bare Cu(110), ordered monolayer of the carboxylic acid C19H38O2 (R-COOH → RCOO* + ½ H2, R = octadecyl), 3.72 molecules per nm², 1 per cell / rev-vdW-DF2 (remark: this kind of calculation missed its lab check; such tilts were far too large) / θ_tilt of the chains (vs surface normal): 48 deg
bare TiN(100), ordered monolayer of the sulfonic acid C4H10O3S (R-SO3H → RSO3* + ½ H2, R = butyl), 3.74 molecules per nm², 1 per cell / rev-vdW-DF2 (remark: this kind of calculation missed its lab check; such tilts were far too large) / θ_tilt of the chains (vs surface normal): 48 deg
bare Ga₂O₃(010) in its β phase, ordered monolayer of the alcohol C4H10O (R-OH → RO* + H*, R = butyl, H* on a surface anion), 1.46 molecules per square nanometre, with 1 in the computational cell / rev-vdW-DF2 (remark: this kind of calculation missed its lab check; such tilts were far too large; includes a rearrangement of the surface) / θ_tilt of the chains (vs surface normal): 75 deg
β-Si₃N₄(0001) terminated with 6.0 OH nm⁻² and 6.0 NH nm⁻², ordered monolayer of the silanetriol C11H27NO3Si (O-H* + R-Si(OH)3 → O-Si(OH)2R* + H2O, R = 11-aminoundecyl), 2 molecules per square nanometre, with 1 in the computational cell / rev-vdW-DF2 (remark: this kind of calculation missed its lab check; such tilts were far too large; the silanes aren't cross-linked) / θ_tilt of the chains (vs surface normal): 70 deg
bare Co(0001) surface, ordered monolayer of the phosphonic acid C11H26NO3P (R-PO(OH)2 → RPO3H* + ½ H2, R = 11-aminoundecyl), 3.17 molecules per square nanometre, with 1 in the computational cell / rev-vdW-DF2 (remark: this kind of calculation missed its lab check; such tilts were far too large) / θ_tilt of the chains (vs surface normal): 58 deg
clean wz-ZnO(101̄0) surface, ordered monolayer of the amine C4H11N (R-NH2 → RNH2*, R = butyl), 2.98 molecules per square nanometre, with 1 in the computational cell / rev-vdW-DF2 (remark: this kind of calculation missed its lab check; such tilts were far too large) / θ_tilt of the chains (vs surface normal): 76 deg